First-principles data

Q: What does r²SCAN+rVV10 give for Ta18.9Y11.2Si1.9O67.9 glass (remark: a learned potential made the glass)?
A: The gravimetric density is 6.886 g/cm3, the Young's modulus (Y) is 102 GPa, the average cation CN is 6.14, the average distance between bonded atoms is 2.103 Å and the energy of formation from the elements is -3.32 eV per atom.

Q: What does a learned potential give for Al20.2Si16.5O63.3 glass?
A: The specific mass is 2.545 g/cm3, the total atom concentration is 75.82 atoms/nm³ and the average cation coordination is 4.186.